Calculated properties

| Formula | Symmetry | Case | Theory | Total net spin on beryllium atoms [electrons] | Total net spin on fluorine atoms [electrons] | Total net spin on gallium atoms [electrons] | Total net spin on nitrogen atoms [electrons] |
|---|---|---|---|---|---|---|---|
| wurtzite gallium nitride | P6_3mc | Be_Ga–F_i pair, q = -1, S = 1/2, approximate Cs symmetry | r²SCAN on HSE06 geometries | 0.00 | 0.11 | -0.01 | 0.90 |